DFT results

When Ba on Hf's site next to F on O's site in monoclinic HfO2 (P21/c) (on the O site with 3 Hf neighbours at a mean 2.08 Å, net spin 1 μB at charge +2 and 0 μB at charge +1) is calculated with DFT-HSE06 (remark: from an extrapolated curve; such values missed their lab check), the E(q = +2, Req of q = +1) − E(q = +2, Req of q = +2) is 1.08 eV and the Huang–Rhys factor S for relaxation in charge state +2 from the geometry of charge state +1 is 36.
We ran r2SCAN on r2SCAN+rVV10 geometries on the reaction Si-N + H2S → Si-SH + H-N of one molecule with one Si-N bond in amorphous Si2N2O (mean over 3 typical bonds) (remark: barely checked against measurements; a learned potential made the glass; probably about 0.2 eV too low, to judge by coupled cluster on molecules; many such bonds gave no path; at some sites the attacked bond doesn't fully break) and found that its transition-state energy relative to the gas-phase molecule and pristine glass is 4.37 eV and its activation energy Ea from the lowest-energy pre-reaction state at the bond is 2.97 eV.
We ran DFT-r2SCAN on C on Ga's site with added H near the interface of Al2O3 on GaN(0001) (interface 1 (Al₂O₃ on Ga-polar GaN(0001)), 3.3 Å into the GaN) (remark: one site in one model; includes a wider rearrangement of the stack; an unsure charge correction; the passivant doesn't stay bonded at the defect; not checked against measurements) and found that its Eb,H (positive if bound) w.r.t. interstitial H 5.1 Å into GaN at EF = EV(GaN) is 0.47 eV.
We ran LAK on r2SCAN geometries on a Zn atom (neighbours O at 2.03, 2.06, 2.08 and 2.13 Å; H at 1.68 Å; nearest metal In at 2.88 Å; 1.68 Å from the defect) at interstitial H (charge -1; as H on metal; nearest metals Zn at 1.7 Å, In at 1.9 Å, In at 2.7 Å, In at 3.3 Å and Ga at 3.3 Å) in amorphous phase of In-Ga-Zn-O with 5:1:3 cation stoichiometry (remark: such values missed their lab check; a learned potential made the glass; usually not the lowest form at this charge) and found that its nuclear quadrupole coupling constant C_Q of ⁶⁷Zn is 16.6 MHz and its electric field gradient asymmetry parameter is 0.58.
We ran r2SCAN ΔSCF on r2SCAN+rVV10 geometries on an O atom (in C5HF6O2; bonded to C, and to 3 Ta of the surface; one of 2 alike) of reacted hexafluoroacetylacetone (enol) (split into C5HF6O2 (on Ta) and H (on Ta)) on bare θ-TaN(0001), ending in Ta (coverage 1.12 per nm²) (remark: its lab check passed, but had no case like this; the surface is metastable, as it has a lower form; other products may be lower) and found that its O 1s binding energy (referenced to the Fermi level, calibrated to one measured line) is 532.53 eV.
When one impact of a neutral 35 eV Ar atom on pristine molybdenum (110) surface (normal incidence, aimed 0.1 Å from the topmost Mo atom, impact parameters 0.10 Å to top-layer Mo and 1.47 Å to Mo lying 2.1 Å below the top, slab temperature 0 K, depth measured from the topmost host atom (negative above it)) is calculated with r2SCAN molecular dynamics (remark: one trajectory, not a mean), the kinetic energy (KE) of the bombarding particle after 1 fs is 35.03 eV, the kinetic energy (KE) of the bombarding particle after 6 fs is 35.02 eV, the kinetic energy (KE) of the bombarding particle after 11 fs is 34.91 eV, the kinetic energy (KE) of the bombarding particle after 16 fs is 33.77 eV, the kinetic energy (KE) of the bombarding particle after 21.4 fs is 20.91 eV and the kinetic energy (KE) of the bombarding particle after 25.2 fs is 1.99 eV.
We ran RPBE//rev-vdW-DF2 on the reaction CH3CH2OH* → CH2CH2OH* + H* on Ru(0001) precovered with 11.8 F per nm² (1.02 nm² cell) (remark: the barrier may be too high, as the path starts above the reactants' lowest state) and found that its activation energy from the adsorbed reactant is 2.36 eV, its reverse activation barrier from the separately adsorbed products is 0.18 eV and its ETS(covered) − ETS(clean), both relative to the gas phase is 0.94 eV.
We ran HSE06 ΔSCF on r2SCAN geometries on Sb on Ga's site in zinc-blende GaP (F-43m) (charge +2, atom: Ga with 4 P at 2.35 to 2.41 Å, 3.9 Å from the defect) (remark: such values missed their lab check, which had only other elements; one k-point can split like atoms by about 0.3 eV) and found that its Ga 2p core-electron binding energy shift (ΔCEBE) relative to the pristine lattice is 0.66 eV.
We ran harmonic transition-state theory on r2SCAN+rVV10//rev-vdW-DF2 on the surface reaction SiH₂I₂* → SiH₂I* + I* on CsCl-type RuSi (110), Ru/Si-terminated, carrying 12.3 F per nm² beforehand (supercell area of 0.97 nm²) (remark: the same calculation in rev-vdW-DF2 missed its lab check on clean surfaces' barriers; the surface itself rearranges; the layer rearranges into a lower form than its reference; an adsorbed state may be short-lived; it may split as it lands; the layer has a lower arrangement that the search missed; counts from the reactant's rearranged layer; the top may be too high, as its layer is in a higher form than the reactant's; may include a further rebuilding of the surface; only an estimate, as no saddle converged; further bonds break past the saddle) and found that its base-10 logarithm of the forward reaction rate constant in s⁻¹ at 200 °C is -3.7, its base-10 logarithm of the forward reaction rate constant in s⁻¹ at 300 °C is -1.0 and its base-10 logarithm of the forward reaction rate constant in s⁻¹ at 400 °C is 0.8.
We ran HISS on the Li–Li complex (LiZn–LiZn) in InGaZnO₄ (P2/m) (cation-ordered structure, total magnetic moment 0 μB for q = 0 and 1 μB for q = -1, metastable configuration at q = -1) (remark: one vibration describes it poorly; from an extrapolated curve; such barriers missed their lab check, and real ones can be far lower) and found that its electron capture barrier Eb (classical, CCD, initial charge state q = 0) is 0.59 eV, its Marcus barrier for conduction-band electron capture by the 0 charge state is 0.12 eV and its nonradiative hole capture barrier in the Marcus approximation, charge state -1 before capture is 0.46 eV.
When an O atom (bonded to 1 In and 2 Ga; 2.65 Å from the defect) at an O vacancy holding two H (charge +2; as one H on metal and a hydroxyl; the missing O was bonded to 1 Ga and 3 Zn; nearest metals Zn at 1.9 Å, Zn at 2.0 Å, Zn at 2.3 Å, Ga at 3.1 Å and Zn at 3.4 Å) in amorphous phase of In-Ga-Zn-O with 2:1:3 cation stoichiometry is calculated with DFT-r2SCAN (remark: such values missed their lab check; a learned potential made the glass), the ¹⁷O NMR quadrupolar coupling parameter C_Q is 5.21 MHz and the electric field gradient asymmetry parameter is 0.50.
We ran LAK on r2SCAN geometries on an H atom (neighbours Ga at 1.65 Å (which has 3 O), Zn at 1.96 Å (3 O); nearest O at 2.80 and 2.90 Å) at an O vacancy holding two H (charge +2; as one H on metal and a hydroxyl; the missing O was bonded to 1 Ga and 2 Zn; nearest metals Ga at 1.9 Å, Zn at 2.0 Å, Zn at 2.5 Å, Ga at 3.3 Å and Zn at 3.4 Å) in amorphous In-Ga-Zn oxide (In:Ga:Zn = 1:1:2) (remark: such values missed their lab check, which had only other elements; a learned potential made the glass) and found that its ²H quadrupole coupling constant C_Q is 0.064 MHz and its electric field gradient asymmetry parameter is 0.15.
We ran r2SCAN ΔSCF on r2SCAN+rVV10 geometries on an F atom (in BF2; bonded to B) of reacted BF3 (split into BF2 (on Al and N) and F (on Al)) on bare AlN(101̄0) surface (θ = 1.08 nm⁻²) (remark: not checked against measurements; other products may be lower) and found that its F 1s core-level shift (CLS) from the line of F bound to B in gas-phase BF₃ is -2.24 eV, its initial-state contribution to the fluorine 1s chemical shift from fluorine bonded to boron in BF₃ vapour is -0.41 eV and its final-state term of ΔBE(F 1s) vs. gas-phase BF₃ (reference F bonded to B) is -1.83 eV.
When a Sb dopant on a Te site (SbTe) in zinc-blende ZnTe (charge -1, defect conc. 1E20 cm-3, w/o free-carrier scattering) is calculated with PBEsol (partly with r2SCAN force constants) + T-matrix and Boltzmann transport (remark: the same calculation in r2SCAN missed its lab check on dopants that give free carriers; the defect's scattering is probably a little low; the change in the bonds probably reaches beyond the atoms calculated), the average phonon-defect scattering rate at 0.5 THz due to force-constant changes only is 0.0074 ns⁻¹, the average phonon-defect scattering rate at 1 THz due to force-constant changes only is 0.50 ns⁻¹, the average phonon-defect scattering rate at 1.5 THz due to force-constant changes only is 15 ns⁻¹ and the average phonon-defect scattering rate at 2 THz due to force-constant changes only is 7.1 ns⁻¹.
We ran ωB97M-V/SMD//B3LYP-D4 with no outer waters on aqueous-phase [Sc(C₆H₆O₇)(H₂O)₄]+ (distorted pentagonal bipyramidal, singlet, ligand bound by 1 alcohol OH and 2 carboxyl O, protonated at carboxyl O and coordinated alcohol O; ligand, in any protonation state: citrate) and found that its lowest Wiberg bond index (WBI) among the Sc–carboxyl O bonds is 0.43, its WBI_max for Sc–O(carboxyl) is 0.54, its Wiberg bond index between Sc and the ligand's alcohol OH is 0.29, its min. Sc–O(aqua) Wiberg bond order (WBO) is 0.32 and its highest Wiberg bond index (WBI) between Sc and a coordinated water molecule is 0.34.
When the (103)[010] symmetric tilt grain boundary in C11b MoSi2 (pulled along its normal at 0 K with the lateral lattice held, 36-site bicrystal 3.2 Å across at its narrowest with boundaries 12 Å apart, 450 eV cutoff, strain counted from the clean bicrystal's length, tension positive) is calculated with DFT-r2SCAN (remark: not fully relaxed), the tensile stress at 14.25% strain is 23.5 GPa and the tensile stress at 15% strain is 22.0 GPa.
When S on O's site near the interface of amorphous Al2O3 on monolayer MoS2 (3.6 Å into the amorphous Al2O3 from interface 1, at a site bonded to 3 Al, Fermi level at the VBM of monolayer MoS2, against orthorhombic S8 and O2 molecules) is calculated with HSE06+D3(BJ) (remark: one site in one model; not checked against measurements), the formation energy for a defect charge of 0 is 3.86 eV.
When an O atom (bonded to 1 In, 1 Ga and 2 Zn; 2.54 Å from the defect) at an O vacancy with one H 3.9 Å away (charge +1; as H on metal; the missing O was bonded to 1 In and 3 Zn; the metals nearest to the vacant site are Zn at 2.0 Å, Zn at 2.1 Å, Zn at 2.4 Å, In at 2.5 Å and In at 3.0 Å) in amorphous phase of In-Ga-Zn-O with 3:1:1 cation stoichiometry is calculated with HSE06 on r2SCAN geometries (remark: such values missed their lab check; a learned potential made the glass), the ¹⁷O NMR quadrupolar coupling parameter C_Q is -3.17 MHz.
We ran HSE06 ΔSCF on r2SCAN geometries on an O atom (neighbours Ga at 1.97 Å (which has 4 O), Ga at 2.10 Å (5 O), In at 2.12 Å (6 O), In at 2.23 Å (7 O); 1.89 Å from the defect) at an O vacancy (charge +2; the missing O was bonded to 2 In and 1 Ga; nearest metals Ga at 2.0 Å, In at 2.3 Å, In at 2.5 Å, Ga at 2.7 Å and In at 3.0 Å) in a-InGaO (In:Ga = 2:1) (remark: not checked against measurements; a learned potential made the glass; without the cell's charged background, about 0.2 eV higher per unit of positive charge) and found that its O 1s XPS binding energy shift vs. the mean over O atoms in the defect-free film is 0.75 eV.
When an interstitial O2 molecule in amorphous In-Ga-Zn oxide (In:Ga:Zn = 1:2:1) (mean over sites beside voids) is calculated with DD-PBE0 + transition-state theory with r2SCAN prefactors (remark: a learned potential made the glass; not checked against measurements; it may sooner change its charge at most sites; a lower hop is often missed; one hop doesn't show how mobile it is), the log10 k for the minimum-barrier hop of O₂ to a new site (k in s⁻¹), q = 0, at 100 °C is -13.7, the log10 k for the minimum-barrier hop of O₂ to a new site (k in s⁻¹), q = 0, at 250 °C is -6.2 and the log10 k for the minimum-barrier hop of O₂ to a new site (k in s⁻¹), q = 0, at 400 °C is -2.1.
We ran PBEsol on r2SCAN geometries on an Ga atom inserted into amorphous Ta₂O₅ (EF − E_VBM = Eg/2) (remark: not checked against measurements; a learned potential made the glass) and found that its minimum-energy charge state q is 3 e.
When ZrC (Fm3̄m) ((111)[112̄] shear loading, all other σij = 0) is calculated with DFT-PBEsol (remark: past the first instability in r2SCAN), the τ_true(γ = 17.5%) is 30.7 GPa, the τ_true(γ = 21%) is 35.8 GPa, the τ_true(γ = 24.5%) is 40.0 GPa, the τ_true(γ = 28%) is 43.7 GPa, the τ_true(γ = 31.5%) is 46.6 GPa and the τ_true(γ = 35%) is 48.8 GPa.
When an O atom (bonded to 3 In and 1 Ga at 1.88 to 2.30 Å) in amorphous In-Ga oxide (In:Ga = 3:1) (defect-free, quenched sample 8) is calculated with DFT-r2SCAN (remark: such values missed their lab check; a learned potential made the glass), the ¹⁷O NMR quadrupolar coupling parameter C_Q is -2.37 MHz and the electric field gradient asymmetry parameter is 0.44.
When the K interstitial (Kᵢ) in Aurivillius-phase SrBi₂Ta₂O₉ (Cmc2₁) is calculated with HSE06 + a hydrogenic model with r2SCAN's band mass (remark: a lower state may be missing; the host's gap is unsure; this method missed its lab check), the (1+/0) level relative to the valence band maximum is 3.76 eV and the (1+/0) level's depth below the conduction band minimum is 0.00 eV.
We ran transition-state theory on PBEsol with r2SCAN+rVV10's prefactor on Pd/β-Si₃N₄(0001) (single adatom, clean surface) (remark: the same calculation in r2SCAN+rVV10 missed its lab check on barriers; the surface is metastable, as it has a lower form) and found that its site-to-site jump frequency per path along the easiest direction at 25 °C is 4.3e-26 s⁻¹, its site-to-site jump frequency per path along the easiest direction at 100 °C is 2.1e-18 s⁻¹, its site-to-site jump frequency per path along the easiest direction at 250 °C is 1.3e-09 s⁻¹ and its site-to-site jump frequency per path along the easiest direction at 400 °C is 9.1e-05 s⁻¹.
We ran DFT-r2SCAN on an O atom (neighbours Ga at 1.82 Å (which has 4 O), Ga at 1.86 Å (4 O), Zn at 1.93 Å (3 O); 2.8 Å from the defect) at an O vacancy holding one H (charge +1; as H on metal; the missing O was bonded to 2 Ga and 1 Zn; nearest metals Ga at 1.8 Å, Zn at 2.0 Å, Ga at 3.1 Å, Ga at 3.5 Å and Zn at 3.6 Å) in a-GaZnO (Ga:Zn = 1:1) (remark: such values missed their lab check; a learned potential made the glass) and found that its ¹⁷O NMR quadrupolar coupling parameter C_Q is 5.45 MHz and its electric field gradient asymmetry parameter is 0.24.
When the Si₂H₆* → 2SiH₃* step on Si-terminated CoSi₂(111) + 9.9 Cl/nm² (supercell area of 1.12 nm²) is calculated with r2SCAN+rVV10//rev-vdW-DF2 (remark: the same calculation in rev-vdW-DF2 missed its lab check on clean surfaces' barriers; the surface itself rearranges; the layer has a lower arrangement that the search missed; the layer rearranges into a higher form than its reference, and a lower one may exist; may include a further rebuilding of the surface; no saddle, and the path may rise further), the peak energy of the proposed reaction pathway with respect to the adsorbed reactant is 4.45 eV.
We ran r2SCAN+rVV10 on wurtzite Al₀.₆₇Sc₀.₃₃N with Hf on 8.33% of the cation sites and C on 8.33% of the anion sites (cell relaxed to zero stress, single Al₂₈Sc₁₆Hf₄C₄N₄₄ SQS, all units switched together via the layered hexagonal phase) (remark: not checked against measurements) and found that its ferroelectric switching energy barrier is 70.5 meV per formula unit, its energy of the switched state relative to the initial state, with the dopant sites unchanged is 15.5 meV per formula unit and its Ps along c (ΔP/2) is 92.8 μC cm⁻².
We ran RPBE//rev-vdW-DF2 on the reaction Mo(N(CH3)2)4(g) + NH3(g) → MoN(s) + 4 CH3NCH2(g) + 7/2 H2(g) (remark: this method missed its lab check, putting depositions too far uphill) and found that its reaction energy (electronic) is 2.70 eV, its ΔrG at 200 °C, pi = 1 bar for every gas is -1.90 eV, its ΔrG at 300 °C, pi = 1 bar for every gas is -2.66 eV and its ΔrG at 400 °C, pi = 1 bar for every gas is -3.42 eV.
We ran DFT-r2SCAN on the nearest metal to an H on metal at an O vacancy holding one H (charge +1) in amorphous phase of In-Ga-Zn-O with 2:1:2 cation stoichiometry (remark: such values missed their lab check; a learned potential made the glass; some sites include a lasting rearrangement of the glass) and found that its magnitude of the ⁶⁷Zn quadrupole coupling constant C_Q, averaged over 8 sites where the metal is Zn is 21.3 MHz, its minimum magnitude of the ⁶⁷Zn quadrupolar coupling constant C_Q over 8 sites where that atom is Zn is 16.3 MHz, its maximum absolute nuclear quadrupole coupling constant C_Q of zinc-67 among 8 sites where that atom is zinc is 27.7 MHz, its 1σ scatter of absolute ⁶⁷Zn C_Q values over 8 sites occupied by Zn is 4.3 MHz, its mean absolute ⁷¹Ga NQCC (C_Q) across 9 sites where that atom is Ga is 15.3 MHz and its lowest absolute value of e²qQ/h (C_Q) for ⁷¹Ga among 9 such sites occupied by gallium is 7.0 MHz.
When a Ga atom (bonded to 4 O; 3.36 Å from the defect) at interstitial H (charge -1; as H on metal; nearest metals Zn at 1.7 Å, Ga at 1.7 Å, Ga at 3.2 Å, Ga at 3.3 Å and Ga at 3.4 Å) in a-GaZnO (Ga:Zn = 2:1) is calculated with HSE06 on r2SCAN geometries (remark: such values missed their lab check; a learned potential made the glass; usually not the lowest form at this charge; includes a lasting rearrangement of the glass), the ⁷¹Ga quadrupolar coupling constant C_Q is 24.6 MHz.
We ran PBEsol ΔSCF on r2SCAN geometries on the Si–vacancy complex (SiY–VO) in cubic Y₂O₃ (charge -3, on the Y site with 6 O at 2.25 to 2.33 Å, atom: Si with 1 O at 1.77 Å and 4 Y at 2.82 to 2.99 Å, part of the defect) (remark: such values missed their lab check; the frozen core may make Si's shifts 10 to 20% too large) and found that its Si 2p BE shift referenced to the silicon-on-yttrium defect with charge +1 is -4.62 eV.